1. AlN, substitutional Mo impurity at the Al site, charge 0, spin 1/2, about Cs symmetry, nucleus: Al with 4 N at 1.87 to 1.91 Å, 3.3 Å from the atom with the most spin, mean of 2 alike: r²SCAN on HSE06 geometries (remark: the ground state is unsure; the isotropic part lacks core polarization) isotropic component of the aluminum-27 hyperfine interaction 6.38 MHz, b(²⁷Al) = (A_∥ − A_iso)/2 0.92 MHz
2. hexagonal La2O3, complex formed by a substitutional Al impurity at the La site and a substitutional F impurity at the O site, charge 0, spin 1/2, on the O site with 6 La at a mean 2.73 Å, about C1 symmetry, nucleus: Al with 4 O at 1.79 to 1.81 Å, part of the defect, 3.95 Å from the atom with the most spin: HSE06 (remark: the cell is far too small for this state; the isotropic part lacks core polarization) isotropic component of the aluminum-27 hyperfine interaction 15.3 MHz, b(²⁷Al) = (A_∥ − A_iso)/2 0.36 MHz
3. HfSiO4 in I41/amd, #141, complex formed by a substitutional Al impurity at the Si site and a substitutional Al impurity at the Si site, charge -1, spin 1/2, about Cs symmetry, nucleus: Al with 4 O at 1.70 to 1.81 Å, part of the defect, 1.81 Å from the atom with the most spin: r²SCAN on HSE06 geometries (remark: this charge is never the stable one; the isotropic part lacks core polarization) isotropic component of the aluminum-27 hyperfine interaction -21.2 MHz, b(²⁷Al) = (A_∥ − A_iso)/2 1.00 MHz
4. theta-Al2O3, complex formed by a substitutional Hf impurity at the Al site and a substitutional Hf impurity at the Al site, charge +1, spin 1/2, on the Al site with 6 O at a mean 1.93 Å and the Al site with 6 O at a mean 1.93 Å, about Cs symmetry, nucleus: Al with 6 O at 1.83 to 2.05 Å, 3.15 Å from the atom with the most spin: DD-PBE0 on HSE06 geometries (remark: the isotropic part lacks core polarization) isotropic component of the aluminum-27 hyperfine interaction 7.75 MHz, b(²⁷Al) = (A_∥ − A_iso)/2 0.50 MHz
5. β-Ga2O3 in C2/m, #12, complex formed by a substitutional Al impurity at the Ga site and a substitutional Be impurity at the Ga site, charge 0, spin 1/2, on the Ga site with 4 O at a mean 1.84 Å and the Ga site with 6 O at a mean 2.00 Å, about C1 symmetry, nucleus: Al with 6 O at 1.88 to 2.00 Å, part of the defect, 4.68 Å from the atom with the most spin: HSE06 (remark: the isotropic part lacks core polarization) isotropic component of the aluminum-27 hyperfine interaction -0.03 MHz, b(²⁷Al) = (A_∥ − A_iso)/2 0.19 MHz
6. C in Fd-3m, Al on C's site next to a vacancy of C, charge 0, spin 1/2, about Cs symmetry, nucleus: Al with 6 C at 1.98 to 2.06 Å, part of the defect, 2.06 Å from the atom with the most spin: DD-PBE0 on HSE06 geometries (remark: the isotropic part lacks core polarization) isotropic component of the aluminum-27 hyperfine interaction -71.5 MHz, b(²⁷Al) = (A_∥ − A_iso)/2 1.50 MHz
7. bixbyite In2O3 in Ia-3, #206, complex formed by a substitutional Al impurity at the In site and a substitutional Mg impurity at the In site, charge 0, spin 1/2, on the In site with 6 O at a mean 2.18 Å and the In site with 6 O at a mean 2.19 Å, about C1 symmetry, nucleus: Al with 6 O at 1.92 to 2.02 Å, part of the defect, 1.97 Å from the atom with the most spin: DD-PBE0 on HSE06 geometries (remark: a lower, rearranged state exists; the isotropic part lacks core polarization) isotropic component of the aluminum-27 hyperfine interaction -21.5 MHz, b(²⁷Al) = (A_∥ − A_iso)/2 0.84 MHz
8. rutile TiO2 in P42/mnm, #136, complex formed by a substitutional Al impurity at the Ti site and a substitutional Ga impurity at the Ti site, charge -1, spin 1/2, about C1 symmetry, nucleus: Al with 6 O at 1.86 to 1.96 Å, part of the defect, 1.96 Å from the atom with the most spin: HSE06 (remark: this charge is never the stable one; the isotropic part lacks core polarization) isotropic component of the aluminum-27 hyperfine interaction -18.5 MHz, b(²⁷Al) = (A_∥ − A_iso)/2 1.05 MHz